ordered Bi2AsSe0.5S1.5 (Cm) / PBEsol+SOC (remark: doubtful: it includes the strain energy of another functional's geometry) / ΔHf -0.17 eV per atom
Ge2SSe3 (P-1) / rev-vdW-DF2 / ΔHf -0.16 eV per atom
ZrTaNb2 (Fm-3m) / TM / ΔHf 0.08 eV per atom
Sr2Zn2In2Cd3Ga (C2) / OFR2 / ΔHf -0.32 eV per atom
Ta3TiC2 (P-3m1) / MACE-MPA-0 (machine-learned potential) / ΔHf -0.66 eV per atom
VSn2I6 (C2/m) / LDA (remark: doubtful: it includes the strain energy of another functional's geometry) / ΔHf -0.75 eV per atom
NaLiAgP (F-43m) / HSE06 (remark: doubtful: it includes the strain energy of another functional's geometry) / ΔHf -0.33 eV per atom
Na2MnSnTe4 (P-4) / r2SCAN (remark: doubtful: it relaxed to a cell whose proportions differ from the given one's by over 8%) / ΔHf -0.67 eV per atom
TaIr2 (Cmcm) / HSE06 (remark: doubtful: it includes the strain energy of another functional's geometry) / ΔHf -0.62 eV per atom
ordered AlAs0.5Sb0.5 (C222) / PET-OMat-S (machine-learned potential) / ΔHf -0.30 eV per atom
ScGa2Zr3N6 (C2/m) / r2SCAN / ΔHf -1.27 eV per atom
Cs2NaGaI4 (P2/m) / HSE06 / ΔHf -1.31 eV per atom
ordered Mg0.5Cd0.5SiS3 (R3) / PBEsol / ΔHf -0.74 eV per atom
VMoN (P4/nmm) / rVV10 / ΔHf -0.66 eV per atom
ScZr4Cd (Cmmm) / LDA (remark: doubtful: it includes the strain energy of another functional's geometry) / ΔHf -0.09 eV per atom
Ta2GeP (Pc) / r2SCAN+SOC / ΔHf -0.51 eV per atom
MgHg2ZnS4 (R3m) / r2SCAN+D3(BJ)-ATM / ΔHf -0.79 eV per atom
Zn3Al2Te6 (R3) / MACE-MPA-0 (machine-learned potential) / ΔHf -0.48 eV per atom
TiSnS3Se (C2/m) / r2SCAN / ΔHf -0.91 eV per atom
Cs2ZrCl4Br2 (C2/m) / HSE06 / ΔHf -2.07 eV per atom
Ca2Al3Ge (P-6m2) / PBEsol / ΔHf -0.31 eV per atom
Ag2CdSnS2Se2 (Fmm2) / PBEsol+D3(BJ) (remark: doubtful: it includes the strain energy of another functional's geometry) / ΔHf -0.24 eV per atom
MgLaPt2P2 (P-3m1) / r2SCAN / ΔHf -1.16 eV per atom
ordered Sn0.5Ge0.5S0.5Te0.25Se0.25 (Pm) / r2SCAN+rVV10 / ΔHf -0.34 eV per atom